We ran PET-OMat-S (machine-learned potential) on Mg$_{2}$LaCo$_{9}$ (R$\bar{3}$m) and found that its energy of formation is 0.0 eV/atom.
We ran MS-B86bl on Nb$_{2}$Au$_{12}$ZnNi (I4/mmm) (remark: doubtful: it includes the strain energy of another functional's geometry) and found that its energy of formation is 0.0 eV/atom.
When CsAg$_{2}$Br$_{3}$ (Cmcm) is calculated with DFT (PBEsol), the energy of formation is -0.9 eV/atom.
We ran r²SCAN+SOC on Hf$_{3}$Nb$_{3}$Pd$_{4}$Al$_{6}$ (Amm2) (remark: doubtful: it includes the strain energy of another functional's geometry) and found that its energy of formation is -0.4 eV/atom.